otherwise H-covered Si(001)-2×1, band of the twist of GeH2 bonded to two Si (mixed with the wag of GeH2 bonded to two Si; one mode per cell) at the reacting site before the step Cl* + H* → HCl(g) (with both atoms from the first of two neighbouring top atoms that aren't dimerised (SiH-Cl and GeH-H); each site atom also has an outer H), 2.4 nm² cell; r²SCAN+rVV10; harm. freq. 574 cm-1; harmonic wavenumber ν̃ of the deuterated analogue (D instead of H) 407 cm-1
clean Cu(111), band of the in-plane vibration of H bonded to three Cu (the lower in wavenumber of 2 such; one mode per cell) at the reacting site after the step aniline → NHPh* + H* (aniline dissociates at a bond to H), 0.9 nm² cell; DFT-PBEsol (remark: such values missed their lab check in r2SCAN+rVV10; the product may have lower forms); harm. freq. 823 cm-1
monoclinic IGZO (space group P2/m), Al dopant on a Ga site complexed with H at an interstitial site, Ga and Zn ordered in rows, charge +1, C1 but nearly Cs symmetry, local vibrational mode: the 3rd highest of 4; PBEsol at r²SCAN's lattice (remark: its lab check passed, but had no case like this; may lie within the host's longitudinal optical band); harm. freq. 712 cm-1
α-Al2O3 (space group R-3c), C on O's site next to Si on Al's site, charge -3, C1 symmetry, local vibrational mode: the highest of 2, shared by the defect's C and Si; PBEsol at r²SCAN's lattice (remark: its lab check passed, but had no case like this); harm. freq. 1102 cm-1
amorphous SiO2 with a surface OH density of 4.1 nm⁻², band of the twist of SiH2 bonded to two O (mixed with the symmetric Si-O stretch of O bonded to two Si; motion of the slab's own bonds; one mode per cell) at the reacting site after the step O-H* + O-SiH3* → (O)2SiH2* + H2 (earlier: SiH3(NiPr2) binds at O-H and loses NiPr2 as HNiPr2), 1.5 nm² cell; DFT-PBEsol (remark: such values missed their lab check in r2SCAN+rVV10; one small patch, and a learned potential made the glass; the product may have lower forms; less sure, as it couples to atoms that were held); harm. freq. 695 cm-1
zinc-blende Si0.5Ge0.5 (space group F-43m), Si vacancy complexed with H at an interstitial site, an ordered alloy, charge 0, Cs symmetry, local vibrational mode: the 2nd highest of 3, a bend or wag of H across its bond to Ge; DFT (r2SCAN) (remark: a nearby empty level may soften the modes too much); harm. freq. 573 cm-1; harmonic vibrational frequency (64-site supercell, single k-point) 583 cm-1
β-Si3N4(0001) with 6.0 NH2 and 6.0 NH per nm², band of the N-H stretch of hydrogen-bonded NH2 bonded to two Si (the lower in wavenumber of 2 such; one mode per cell) at the reacting site before the step N-MoF5* + N2H4 → N-MoF4(NHNH2)* + HF (earlier: MoF6 binds at N-H and loses F as HF; one surface proton had also moved), 1.5 nm² cell; DFT-PBEsol (remark: such values missed their lab check in r2SCAN+rVV10); harm. freq. 2591 cm-1
hydroxylated β-Ga2O3(010), with 5.8 terminal OH and 5.8 bridging OH per nm², band of the O-H stretch of OH bonded to Ga (4 modes per cell), 1.4 nm² cell; DFT-PBEsol (remark: such values missed their lab check in r2SCAN+rVV10); intensity-weighted band centre (harmonic) 3634 cm-1